First-principles data

We ran LDA on a NiRu4Zr5(1 1 0) slab (P4/mmm, No. 123) (thickness t = 9.1 Å) and found that its work function is 3.88 eV. When a slab model of the (110) surface of InNbZr2 (~12 Å thick, outermost In replaced by Sn) is calculated with HSE06, the work function is 4.35 eV. When the (110) surface of Nb5Mo (P4/mmm) (6.9 Å film) is calculated with SOGGA, the work function is 4.60 eV. When a CrVTaC2(11-20) slab (R3m, No. 160) (thickness t = 7.4 Å) is calculated with r²SCAN (remark: doubtful), the work function is 3.92 eV. When a BiKTe2(10-10) slab (R-3m, No. 166) (thickness t = 5.2 Å) is calculated with LDA (remark: doubtful), the work function is 4.91 eV. We ran PBEsol on an In3Ca2(1 0 0) slab (Fdd2, No. 43) (thickness t = 5.4 Å) and found that its work function is 3.42 eV. Measurements on YbB6 (Pm-3m) find a work function of 3.13 eV (thermionic). When the (110) surface of YbB6 (Pm-3m) (8.7 Å film) is calculated with N12, the work function is 4.87 eV. When a Ni2SeTe2(0 0 1) slab (P-1, No. 2) (thickness t = 14.9 Å) is calculated with HSEsol, the work function is 4.96 eV.